Simulation summary

Q: What does r²SCAN with HSE06 band edges give for the CaBi2/diamond (111) metal-semiconductor junction (remark: this method failed its lab check)?
A: The Schottky barrier to the conduction band is 3.87 eV and the Schottky barrier to the valence band is 1.42 eV.

Q: What does HSE06 + SOC give for the interface of AlGaSb (Al content 18.75%) with In0.625Ga0.375As0.625Sb0.375 on a (001) GaSb substrate?
A: The conduction band lineup (In0.625Ga0.375As0.625Sb0.375 measured from Al0.1875Ga0.8125Sb) is -0.779 eV, the valence band lineup (Al0.1875Ga0.8125Sb measured from In0.625Ga0.375As0.625Sb0.375) is 0.203 eV, the calculated band gap E_g of Al0.1875Ga0.8125Sb is 0.800 eV and the calculated band gap E_g of In0.625Ga0.375As0.625Sb0.375 is 0.225 eV.

Q: What does DFT-r2SCAN give for 1L-MoS2 covered by a-Ta2O5 (remark: a learned potential made the glass; this method failed its lab check)?
A: The insulator density is 6.855 g/cm³ and the optical permittivity of the dielectric is 3.909.

Q: What does r²SCAN with HSE06 band edges give for the Pd3Sn/Ge (111) metal-semiconductor junction (remark: this method failed its lab check)?
A: The Schottky barrier to the conduction band is 0.69 eV and the Schottky barrier to the valence band is -0.04 eV.

Q: What does r²SCAN+rVV10 give for Au (001)/W-terminated W2B (001)?
A: The work of separation W_sep is 3.95 J m-2, the effective work of adhesion min(W_sep, 2γ_metal) is 2.79 J m-2, the Young contact angle θ_Y is 0 ° and the equilibrium interfacial distance d_0 is 2.10 angstrom.

Q: What does DFT-r2SCAN give for a largely disordered La3Ir gate on a-ZrO2, with 7 interfacial O atoms per nm² (remark: a learned potential made the glass; this method failed its lab check)?
A: The gate electrode EWF is 3.571 eV.

Task: estimate the HSE06 + SOC result for the interface of Ge with Hg0.5Zn0.5S0.875Se0.125 on a (110) GaAs substrate.
Answer: valence band lineup (Ge measured from Hg0.5Zn0.5S0.875Se0.125) 1.281 eV, calculated band gap E_g of Ge 0.711 eV and calculated band gap E_g of Hg0.5Zn0.5S0.875Se0.125 1.469 eV

Task: estimate the r²SCAN+rVV10 result for the tetragonal InGaSb2 (100) [zincblende (110)]/rhombohedral InSe (0001) interface.
Answer: work of separation W_sep 0.19 J m-2, minimum interfacial distance 3.53 angstrom and interface dipole barrier -0.06 eV

Task: estimate the r²SCAN+rVV10 result for the monoclinic As2Te3 (001)/cubic ZrO2 (111) interface.
Answer: work of separation W_sep 0.35 J m-2, minimum interfacial distance 1.83 angstrom and interface dipole barrier 0.21 eV

Task: estimate the r²SCAN with HSE06 band edges result for the LaPt5/c-BN (001) metal-semiconductor junction (remark: this method failed its lab check).
Answer: Schottky barrier to the conduction band 3.80 eV and Schottky barrier to the valence band 1.98 eV

Q: What does r²SCAN+rVV10 give for P63mc Ru7B3(10-10) on Pm-3m TbMg(100)?
A: The work of separation W_sep is 4.34 J m-2, the minimum interfacial distance is 2.50 angstrom and the work function of Ru7B3 minus that of TbMg is 1.91 eV.

Q: What does DFT-HSE06 give for aluminum impurity on the Si site at a graded Si(110)/SiO2 interface (1.59×10¹⁴ per cm²) (remark: a nearly equal site gives another shift; energies inside the insulator are largely the cost of charging the slab; an idealized interface; this method failed its lab check)?
A: The total energy with the impurity replacing Si in the interior of Si minus that with it at the main interface site is 0.83 eV and the relative energy when substituting for Si in the first Si atomic layer (main interface site = 0) is 0.00 eV.

Task: estimate the r²SCAN+rVV10 with HSE06 band edges result for I4/mcm Mo5Si3(110) on P3221 SiO2(01-11) (remark: this method failed a lab check: a barrier's change between two metals on one substrate).
Answer: Schottky barrier to the conduction band 3.73 eV and Schottky barrier to the valence band 4.14 eV

Q: What does r²SCAN+rVV10 give for W (110)/Y2O3 (110) (remark: this method failed a lab check: a work of adhesion's change between two substrates)?
A: The work of separation W_sep is 1.56 J m-2, the effective work of adhesion min(W_sep, 2γ_metal) is 1.56 J m-2 and the Young contact angle θ_Y is 127 °.

Task: estimate the r²SCAN+rVV10 result for the Pu2C3-type Y2C3 (100)/orthorhombic CaZrO3 (010) interface (remark: this method failed a lab check: work of separation).
Answer: work of separation W_sep 1.90 J m-2

Q: What does r²SCAN+rVV10 with HSE06 band edges give for the SiO2 (001) (I-42d)/trigonal Hf2N2S (01-11) interface?
A: The valence band lineup (SiO2 measured from Hf2N2S) is -3.61 eV and the conduction band lineup (SiO2 measured from Hf2N2S) is 2.47 eV.

Task: estimate the DFT-r2SCAN result for the NiAs2/InGaP2 (110) metal-semiconductor junction.
Answer: interface energy 0.84 J m-2

Q: What does r²SCAN with HSE06 band edges give for CaSi on ZnO(0001) (remark: this method failed its lab check)?
A: The Schottky barrier to the conduction band is -1.02 eV and the Schottky barrier to the valence band is 3.52 eV.

Task: estimate the HSE06 + SOC result for the interface of Al0.5625Ga0.4375P0.6875Sb0.3125 with SiGe (Ge content 90.625%) on a (110) Ge substrate.
Answer: valence band lineup (Al0.5625Ga0.4375P0.6875Sb0.3125 measured from Si0.09375Ge0.90625) -0.632 eV, calculated band gap E_g of Al0.5625Ga0.4375P0.6875Sb0.3125 1.484 eV and calculated band gap E_g of Si0.09375Ge0.90625 0.749 eV

Task: estimate the r²SCAN+rVV10 result for the hexagonal Pm (0001)/δ-NbN (100) interface.
Answer: work of separation W_sep 2.43 J m-2, minimum interfacial distance 2.42 angstrom and work function of Pm minus that of NbN 0.20 eV

Q: What does r²SCAN+rVV10 give for the trigonal SiO2 (10-10)/fcc Al (111) interface (remark: this method missed its lab check)?
A: The out-of-plane ε_∞ of the film is 2.43.

Q: What does r²SCAN+rVV10 give for the orthorhombic LaYO3 (110)/hexagonal perovskite Ba5Ta4O15 (0001) interface?
A: The work of separation W_sep is 1.39 J m-2, the minimum interfacial distance is 2.48 angstrom and the interface dipole barrier is 0.39 eV.

Task: estimate the r²SCAN+rVV10 result for Nb(110) on Si-ended Ti3SiC2(0001) (312 MAX structure) (remark: this method failed its lab check).
Answer: work of separation W_sep 4.94 J m-2, effective work of adhesion min(W_sep, 2γ_metal) 4.94 J m-2 and Young contact angle θ_Y 7 °

Q: What does DFT-r2SCAN give for GaN covered by a-Si0.8Al0.2O1.63N0.18 (remark: a learned potential made the glass)?
A: The insulator density is 2.386 g/cm³ and the optical permittivity of the dielectric is 2.345.